compound, space group, system, functional, remark, result, experimental value
NiB (nickel monoboride), P2_1/m, -, HSE, -, calculated energy gap 0.00 eV, "NiB (Cmcm): band gap = 0 eV (metallic, no gap)"
BaAuNiAs2, I-4m2, -, v2-sregTM, -, density of states N(E) averaged over approximately EF ± 0.2 eV 0.678 states/eV per atom, -
NbS2 (niobium disulfide), Cm, -, HSE06+D3(BJ), -, volume per atom 18.1 Å^3/atom, -
NiCo2Pd, P4mm, -, PET-OMat-S (machine-learned potential), -, elastic stiffness coefficient c44 115.2 GPa; Poisson's ratio from the Hill-averaged bulk and shear moduli 0.293; longitudinal sound speed in the polycrystalline material 5.459 km s⁻¹; polycrystalline transverse sound velocity 2.953 km s⁻¹; Debye temperature from elastic wave velocities 428.1 K, -
K2LiIrBr6, P-3m1, -, r²SCAN, -, volume per atom 29.9 Å^3/atom, -
B6PAs3Sb2, P3m1, -, r²SCAN, without LO-TO splitting, highest-frequency Γ mode without LO–TO splitting 751 cm^-1, -
Ca2MgO3, Immm, external pressure of 4.5 GPa, PET-MAD-S 1.6 (machine-learned potential), -, volume per atom 11.9 Å^3/atom, -
TaAgGa, P4/nmm, -, vdW-DF2, -, density of states N(E) averaged over approximately EF ± 0.2 eV 0.582 states/eV per atom, -